Crystal; Case; Theory; Remark; Result
CuAu-I ordered In0.5Ga0.5As; substitutional Cu on the Ga site (Cu_Ga), alternating In and Ga (001) planes (real alloy largely random), charge state -2; r²SCAN; -; "Bader charge of As (mean over 4 atoms 2.4 Å from the defect's centre) -0.62 e; Bader charge of In (mean over 8 atoms 4.1 Å from the defect's centre) 0.69 e; Bader charge of Ga (mean over 4 atoms 4.1 Å from the defect's centre) 0.66 e"
bare CoSi2(111), ending in a Si-Co-Si trilayer; "surface Si atom (bonded to 3 Co and 3 Si, and to Ta of the adsorbate; level with the adsorbate-free surface's top heavy atom) beside intact adsorbed TaCl5, coverage 0.91 per nm²"; r2SCAN ΔSCF on r2SCAN+rVV10 geometries; "its lab check passed, but had no case like this; at best metastable, as a reacted form is lower"; "core-level Si 2p3/2 binding energy (from the Fermi level, calibrated to one measured line) 98.64 eV; core-level Si 2p3/2 binding-energy shift (relative to the substrate's own line) -0.75 eV; initial-state part of the Si 2p3/2 shift (relative to the substrate's own line) -0.42 eV; final-state (screening) part of the Si 2p3/2 shift (relative to the substrate's own line) -0.33 eV"